HSE06 ΔSCF on r2SCAN geometries run on a-In–Ga–Zn–O with cation ratio In:Ga:Zn = 2:1:3, O atom (neighbours Zn at 1.94 Å (which has 4 O), In at 2.14 Å (5 O), In at 2.18 Å (6 O), In at 2.32 Å (4 O); 3.45 Å from the defect) at an O vacancy holding one H (charge -1; as H on metal; the missing O was bonded to 2 In and 2 Zn; nearest metals Zn at 1.5 Å, In at 1.7 Å, Zn at 2.1 Å, In at 2.5 Å and In at 3.5 Å) (remark: not checked against measurements; a learned potential made the glass; it may ionize in a larger cell; metals trap two of the electrons, and in HSE06 such forms are almost never as stable as charge +1; without the cell's charged background, about 0.2 eV higher per unit of positive charge) finished: ΔBE(O 1s) relative to the O mean in the defect-free film = -0.02 eV
rev-vdW-DF2 run on the reaction Ir(C2H4)2(acac)* → Ir(C2H4)(acac)* + C2H4* on Ir(111) precovered with 5.6 CO per nm², 1.61 nm² cell, acac: acetylacetonate (remark: this method missed its lab check on clean surfaces' barriers; it binds differently on the clean surface; the clean surface's value is doubtful) finished: ETS(covered) − ETS(clean), both relative to the gas phase = 1.11 eV
HISS run on cubic diamond (carbon), substitutional platinum (PtC), net spin 0 μB at charge 0 and 1 μB at charge -1, in a metastable form at charge -1 (remark: the spin is unsure) finished: offset ΔQ of the potential energy curve minima for charge states 0 and -1 = 0.91 amu^½ Å, largest atom displacement on changing charge state, 0/-1 = 0.07 Å
r²SCAN run on h-boron nitride, vacancy–silicon defect pair (VN–SiB), at the measured lattice, charge +2 (remark: the vacancy's electrons may be shared out unevenly) finished: average Bader charge of 2 B atoms 1.9 Å from the defect center = 1.83 e, average Bader charge of 2 N atoms 2.1 Å from the defect center = -2.23 e, net atomic charge from Bader analysis for one N atom 2.5 Å from the center of the defect = -2.26 e, average Bader charge of 2 N atoms 2.6 Å from the defect center = -2.21 e, average Bader charge of 2 B atoms 2.7 Å from the defect center = 2.23 e, net atomic charge from Bader analysis for one B atom 2.8 Å from the center of the defect = 2.21 e
r²SCAN run on amorphous In-Zn oxide (In:Zn = 2:1), O atom (bonded to 4 In; 3.57 Å from the defect) at an O vacancy holding one H (charge +1; as H on metal; the missing O was bonded to 4 In; nearest metals In at 1.9 Å, In at 2.4 Å, In at 2.4 Å, In at 2.8 Å and Zn at 3.5 Å) (remark: such values missed their lab check; a learned potential made the glass) finished: NQCC C_Q for ¹⁷O = -1.68 MHz, EFG asymmetry parameter η = 0.49
ωB97M-V//ωB97X-D3(BJ) run on gaseous Mo(CO)5(SMe2), name: pentacarbonyl(dimethyl sulfide)molybdenum (remark: not checked against measurements; far from the other functionals) finished: adiabatic IE = 7.12 eV
harmonic transition-state theory on RPBE//rev-vdW-DF2 run on the reaction Al(acac)(CH3)2* → Al(acac)(CH3)* + CH3* on Al/Ru-terminated RuAl(110), acac: acetylacetonate finished: log₁₀ of the forward rate constant kf (s⁻¹) at 200 °C = 12.1, log₁₀ of the forward rate constant kf (s⁻¹) at 300 °C = 12.2, log₁₀ of the forward rate constant kf (s⁻¹) at 400 °C = 12.2, log10 of the reverse reaction rate per site in s⁻¹ at unit coverages and 300 °C = 11.9, common logarithm of the reaction probability per molecule striking the surface from the gas at 300 °C = -9.0
harmonic transition-state theory on r2SCAN+rVV10//rev-vdW-DF2 run on the reaction Rh(hfac)(CO)2* → Rh(CF3C(O)CC(CF3)O)(CO)2* + H* on Rh(211) precovered with 5.6 Al per nm², 1.78 nm² cell, hfac: hexafluoroacetylacetonate (remark: the same calculation in rev-vdW-DF2 missed its lab check on clean surfaces' barriers; the barrier may be too low, as DFT didn't follow the whole path; the slab's lower magnetic state isn't used; may be too fast, as any rise to the separated fragments isn't counted) finished: common logarithm of the reaction probability per molecule striking the surface from the gas at 300 °C = 0.0
PBEsol on HSE06 geometries run on tetragonal germania, germanium-site cadmium (CdGe), charge 0, spin 1, about D2h symmetry, nucleus: Cd with 6 O at 2.04 to 2.06 Å, part of the defect and with the most spin (remark: not a gapped ground state in this method; the isotropic part lacks core polarization) finished: ¹¹¹Cd isotropic hyperfine coupling constant = 149 MHz, b(¹¹¹Cd) [A∥ = a + 2b] = 3.70 MHz
HSE run on HfO2 (hafnia) (#29), tantalum–carbon defect pair (TaHf–CO), charge 0, spin 1/2, on the O site with 3 Hf at a mean 2.10 Å, about C1 symmetry, nucleus: O with 3 Hf at 2.14 to 2.24 Å and 1 Ta at 2.21 Å, 2.74 Å from the atom with the most spin (remark: this charge is never the stable one; the electron may be partly the host's own) finished: a_iso(¹⁷O) = -21.2 MHz, axial component of the ¹⁷O hyperfine tensor, (A∥ − A_iso)/2 = -6.04 MHz, ¹⁷O nuclear quadrupole coupling e²Qq/h = -2.21 MHz, EFG asymmetry parameter η = 0.25, atomic spin population (Voronoi partitioning) = 0.043 electrons, PAW-sphere s spin population of the atom = 0.003 electrons
PBE0-D3(BJ)//ωB97X-D3(BJ) run on intermediate of the gas-phase ligand exchange PtH(CH3)(cod) + SiH4 → PtH2(cod) + SiH3CH3, singlet, whose only reacting bonds are the old Pt-C and the new Pt-H; cod: 1,5-cyclooctadiene (remark: not checked against measurements) finished: enthalpy relative to the separated reactants at 298 K = -17.0 kJ mol⁻¹
rev-vdW-DF2 run on adsorbed W atom on suspended monolayer WSe2 (2H phase) under 2% biaxial compression (remark: the same atoms are lower as another defect; not checked against measurements) finished: binding energy of the free neutral atom to the sheet (positive if bound) = 1.26 eV